Calculated properties

MgSbSe2Br (C2/m), (110) surface, 11.3 Å film | HISS+SOC | calculated energy band gap 2.43 eV
ZrTiPd$_{14}$ (P4/mmm, no. 123), V$_{Pd}^{0}$ (site 1 of 5), 32-atom cell | r2SCAN | mean outward relaxation of the nearest neighbours around the defect -0.015 angstrom | maximum atomic displacement in the host lattice 0.016 angstrom
(110) CsAuC$_{2}$ surface (P4/mmm, no. 123), 13.4 Å film | PBEsol | surface energy γ 0.12 J/m2
Sc$_{3}$ZrGa$_{12}$ (P4/mmm, no. 123), V$_{Ga}^{0}$ (site 2 of 5), 32-atom cell | PBEsol (remark: doubtful) | DOS near E$_{F}$ (about ±0.4 eV) 0.346 states/eV per atom